Computed values

r2SCAN gives tetragonal YCo3Si (P4/nmm) a formation energy from the elements of -0.42 eV/atom.
Boltzmann equation in PET-MAD, on a structure that the potential relaxed and DFT didn't gives CuAl2PN4 (I-42m) (temperature: 300) an orientationally averaged κph at room temperature from the BTE with MLIP force constants of 30.73 W/(m·K), a phonon thermal conductivity in the direction of highest conductivity at room temperature from Boltzmann transport calculations with an ML potential of 37.91 W/(m·K), a smallest principal value of the MLIP-based BTE lattice thermal conductivity tensor at room temperature of 27.14 W/(m·K), a κL anisotropy (max/min) at room temperature from the phonon BTE with an ML potential of 1.40, an average isotopically pure lattice thermal conductivity at room temperature (BTE, machine-learning potential) of 31.09 W/(m·K) and an average fractional linewidth Γ/ω at room temperature from the phonon BTE with an ML potential of 0.69 %.
r2SCAN predicts that triclinic Cu2VO5 (P-1) has a maximum local magnetic moment of 0.98 μB, a saturation magnetisation μ_0M_s of 0.00 T, a modulus of the electron spin polarization P(EF) of 0.00 % and an energy by which FM order is favored over the best competing order of -24 meV per magnetic atom.
r2SCAN gives YMn2Si2C (P4/mmm) a theoretical energy gap of 0.00 eV.
r²SCAN+rVV10 predicts that SnMo3SiN5 (P1) has a net spin moment of 0.00 μ_B/atom.
r2SCAN predicts that the (21-31) surface plane of rhombohedral Tl6IrO12 (R-3) has a work function of 5.78 eV.
PBEsol predicts that the (10-1) surface plane of monoclinic MoCo (P21/m) has a surface energy of 3.14 J/m^2.
r²SCAN+rVV10 gives orthorhombic BiIn3Te6 (Pnma) a net spin moment of 0.00 μ_B/atom.